Calculated properties

InP, (100) film, about 14 Å thick, with Sb for the outermost P by vdW-DF3-opt2 -> E_vac − E_VBM 4.30 eV
CdHg4SeTe4 in Imm2, (0 1 0)-oriented surface, film thickness 9.1 Å by HISS -> E_vac − E_VBM 5.71 eV
RbAuSeS2 in C2/c, (1 0 0)-oriented surface, film thickness 12.1 Å by HSE06 hybrid DFT -> E_vac − E_VBM 5.55 eV
BaSn2Te3 in C2/c, (0 1 0)-oriented surface, film thickness 9.9 Å by r2SCAN meta-GGA -> E_vac − E_VBM 4.28 eV
ordered Mg0.5Cd0.5Te in R3m, (11-20)-oriented surface, film thickness 11.4 Å by HSE06 hybrid DFT -> E_vac − E_VBM 5.98 eV
InAlS3 in Cmc21, 2D sheet, 1 ML by rVV10 -> E_vac − E_VBM 7.00 eV
NaLiZnO2 in C2/m, (1 0 0)-oriented surface, film thickness 21.1 Å by SCAN+rVV10 -> E_vac − E_VBM 4.20 eV
Pb2CdS3 in Imm2, (1 0 0)-oriented surface, film thickness 8.4 Å by HISS -> E_vac − E_VBM 5.44 eV